Calculated properties

* dimerized Ge(100)-(2×1) with one SH at the same end of every dimer in the row and one H at the opposite end, etch step (*Ge)2(*GeH)Ge(SH) + HF(g) → (*Ge)2(*GeH)GeF + H2S(g) (HF replacing SH), reacting Ge with initial Ge–S 2.27 Å and Ge–Ge 2.45, 2.46, 2.51 Å, 2.27 Å bond cleaved, 1.28 nm² supercell: HSE06-D3(BJ)//r2SCAN+rVV10 (remark: not checked against measurements) reactant adsorption energy (negative if bound) -0.44 eV, energy of reaction for infinitely separated reactants and products 0.32 eV, reaction energy before product desorption (relative to isolated reactants) 0.01 eV, E_des of the gaseous product 0.31 eV
* α-Al2O3 (space group R-3c), Y atom occupying an Al lattice site complexed with the O vacancy, charge -1, spin 1/2, about C1 symmetry, nucleus: O with 3 Al at 1.80 to 1.92 Å and 1 Y at 2.27 Å, 2.27 Å from the atom with the most spin: r2SCAN on HSE06 geometries (remark: in a test radical the isotropic part was over 25% off the all-electron value) ¹⁷O isotropic hyperfine coupling constant -26.3 MHz, anisotropic part b of the ¹⁷O hyperfine interaction (A∥ = a_iso + 2b) -4.74 MHz
* loss of one O atom from adsorbed CCHCH2O to the Pt(111) surface, leaving CH2CHC* and O*: r2SCAN+rVV10//rev-vdW-DF2 (remark: the same calculation in rev-vdW-DF2 missed its lab check) intrinsic activation energy of the surface step, from the adsorbed reactant 1.25 eV
* a shorted capacitor of polar (Pca21) HfO2 (111) between Ru(0001) electrodes, 6 cation planes thick, hcp Ru strained to fit the film, abrupt single-domain model, polarization counted from cubic fluorite, with 1/2 O added for each outermost cation at its top interface: RPBE on r2SCAN+rVV10 geometries (remark: not checked against measurements; such voltages were far off in lab checks, mostly with the wrong sign) Vbi at D = 0 (top electron barrier minus bottom) 0.40 V
* non-crystalline In–Ga–Zn oxide with [In]:[Ga]:[Zn] = 10:1:1, Zn atom (bonded to 4 O; 3.76 Å from the defect) at an O vacancy holding one H (charge -1; as H on metal; the missing O was bonded to 4 In; nearest metals In at 2.0 Å, In at 2.4 Å, Zn at 2.6 Å, In at 2.8 Å and In at 2.8 Å): r2SCAN (remark: not checked against measurements; a learned potential made the glass; it may ionize in a larger cell; metals trap two of the electrons, and in HSE06 such forms are almost never as stable as charge +1; includes a lasting rearrangement of the glass; without the cell's charged background, about 0.2 eV higher per unit of positive charge; with the core hole its sign may differ) initial-state Zn 1s binding energy relative to the average for zinc in the defect-free film -0.03 eV, initial-state ΔBE(Zn 1s) vs. the same atom without the defect -0.03 eV
* gaseous CF3CH=CHF, name: (E)-1,3,3,3-tetrafluoropropene: binary-encounter-Bethe (BEB) theory on G0W0 levels//ωB97X-D3(BJ) (remark: not checked against measurements) 12 eV total electron ionisation (EI) cross-section 0.0517 Å², 15 eV total electron ionisation (EI) cross-section 0.313 Å², 20 eV total electron ionisation (EI) cross-section 1.55 Å², 30 eV total electron ionisation (EI) cross-section 4.64 Å², 50 eV total electron ionisation (EI) cross-section 8.08 Å², 70 eV total electron ionisation (EI) cross-section 9.49 Å²
* Al2MgO4 spinel (space group Fd-3m), S atom occupying an O lattice site: DD-RSH-CAM (remark: the host's gap may be too wide) (4+/2+) transition level above the valence band 2.62 eV, (4+/2+) transition level below the conduction band 6.62 eV, (2+/0) transition level above the valence band 2.95 eV, (2+/0) transition level below the conduction band 6.29 eV
* surface dissociation step HCN* + * → CH* + N* on Si/Ti-terminated Ti5Si3(0001): harmonic transition-state theory on r2SCAN+rVV10//rev-vdW-DF2 (remark: the same calculation in rev-vdW-DF2 missed its lab check on barriers; run without spin, with rev-vdW-DF2's change with spin added; the program warned about an electronic state) log10 of the forward rate constant in s⁻¹ at 200 °C -3.6, log10 of the forward rate constant in s⁻¹ at 300 °C -0.6, log10 of the forward rate constant in s⁻¹ at 400 °C 1.5, log₁₀ of the surface reaction probability per collision from the gas phase at 300 °C 0.0
* rutile SnO2 (space group P42/mnm), F atom occupying an O lattice site complexed with a Zn atom occupying a Sn lattice site, charge 0, spin 1/2, about Cs symmetry, nucleus: F with 2 Sn at 2.11 to 2.12 Å, part of the defect, 3.33 Å from the atom with the most spin: DD-PBE0 on HSE06 geometries isotropic ¹⁹F hyperfine coupling constant -2.41 MHz, anisotropic ¹⁹F hyperfine constant b (A∥ = a + 2b) 1.38 MHz, Voronoi spin population of the atom -0.001 electrons
* Ni(dmap)2 adsorbed on Al/Ni-terminated NiAl(110) precovered with 11.0 H per nm², 1.64 nm² cell, dmap: 1-dimethylamino-2-propoxide: rev-vdW-DF2 smallest bond length between O of the adsorbate and Al of the surface 1.84 Å, d_C–C of the adsorbed species 1.52 Å, d_max(Ni-O) within the adsorbate 2.03 Å, d_max(C-O) within the adsorbate 1.43 Å, d_max(Ni-N) within the adsorbate 2.17 Å, d_max(C-N) within the adsorbate 1.50 Å
* ZnO (space group P63mc), B4 structure, equitriaxial tension: r2SCAN (remark: not checked against measurements; the crystal gives way abruptly) σ_ideal in hydrostatic tension (true stress, first peak) 22.9 GPa, mean linear engineering strain at peak stress 10.2 %
* amorphous Ga-Zn mixed oxide with a molar Ga-to-Zn ratio of 1:2, O atom (of a hydroxyl; neighbours Zn at 1.94 Å (which has 4 O), Zn at 2.04 Å (4 O), Zn at 2.14 Å (4 O); H at 0.971 Å; 0.97 Å from the defect) at an O vacancy holding two H (charge +2; as one H on metal and a hydroxyl; the missing O was bonded to 1 Ga and 3 Zn; nearest metals Ga at 1.7 Å, Zn at 2.1 Å, Zn at 2.3 Å, Zn at 2.9 Å and Ga at 3.4 Å): r2SCAN (remark: such values missed their lab check; a learned potential made the glass) C_Q(¹⁷O) -6.08 MHz, quadrupolar asymmetry 0.38
* pristine monoclinic HfO2(-111), O atom (bonded to C and Si) of intact adsorbed Si(OEt)4, surface coverage 0.76 nm⁻²: r2SCAN ΔSCF on r2SCAN+rVV10 geometries (remark: its lab check passed, but had no case like this) O 1s binding energy (referenced to the vacuum level of the adsorbate-free surface, calibrated to one measured line) 537.35 eV, EB(O 1s) − EB(substrate O 1s) 1.86 eV, initial-state term of ΔEB(O 1s) relative to the substrate line 0.41 eV, O 1s core-level shift from the substrate line (final-state part only) 1.45 eV
* cubic Y2O3 (space group Ia-3), native O interstitial, spin magnetic moments of 0 and 1 μB in charge states +2 and +1, respectively: DD-r2SCAN ΔQ (+2/+1) 7.50 amu^½ Å, largest atom displacement on changing charge state, +2/+1 1.22 Å
* InAs (space group F-43m), under a constant hydrostatic pressure of 4 GPa, in tension along [111], other stresses relaxed, stress and strain counted from the hydrostatic state: r2SCAN d_min(In–As) at peak stress (neighbor pairs of the unstrained lattice) 2.63 Å, d_max(In–As) at peak stress over pairs that are neighbors at zero strain 3.04 Å
* the reaction AlCl2I* → AlClI* + Cl* on Al-terminated D023-ZrAl3(110): rev-vdW-DF2 (remark: this method puts whole depositions too far uphill) reaction energy for separately adsorbed reactants and products -0.06 eV